{"compound": "LiSnAs", "space_group": "R-3m", "system": "(10-10) in-plane biaxial strain of -1%", "method": "SOGGA", "strain energy [meV/atom]": 1.209, "direction-averaged in-plane stress σip (positive for tension) [GPa]": -0.848}
{"compound": "ordered In0.25Ga0.5Al0.25Sb", "space_group": "P-42m", "system": "(001) in-plane biaxial strain of -1%", "method": "SevenNet-l3i5 (machine-learned potential)", "strain energy [meV/atom]": 0.989, "direction-averaged in-plane stress σip (positive for tension) [GPa]": -0.499}
{"compound": "CaMn2P2", "space_group": "P-3m1", "system": "-0.75% uniaxial strain along [0001]", "method": "SevenNet-l3i5 (machine-learned potential)", "strain energy [meV/atom]": 0.304, "applied uniaxial stress (σ > 0 for tension) [GPa]": -0.769}
{"compound": "ordered Si0.3Ge0.7", "space_group": "R3m", "system": "(0001) in-plane biaxial strain of +1%", "method": "r2SCAN+SOC", "strain energy [meV/atom]": 2.629, "direction-averaged in-plane stress σip (positive for tension) [GPa]": 1.885}
{"compound": "cubic boron monoarsenide", "system": "+0.8% [110] uniaxial strain", "method": "PET-OMat-S (machine-learned potential)", "strain energy [meV/atom]": 0.650, "applied uniaxial stress (σ > 0 for tension) [GPa]": 2.017}
{"compound": "AlB2P3", "space_group": "P3m1", "system": "uniaxial strain ∥ [0001]: +1.5%, transverse dimensions constant", "method": "r2SCAN", "strain energy [meV/atom]": 3.202, "applied uniaxial stress (σ > 0 for tension) [GPa]": 4.839}
{"compound": "CaMg5As4", "space_group": "P-3m1", "system": "ε_biax = -4.5% in the (10-10) plane, all other strains zero", "method": "r2SCAN+rVV10", "strain energy [meV/atom]": 41.82, "direction-averaged in-plane stress σip (positive for tension) [GPa]": -7.480}
{"compound": "Ba3SrNb2O9", "space_group": "P-3m1", "system": "(10-10) in-plane biaxial strain of -1.5%", "method": "SevenNet-0 (machine-learned potential)", "strain energy [meV/atom]": 3.437, "direction-averaged in-plane stress σip (positive for tension) [GPa]": -2.239}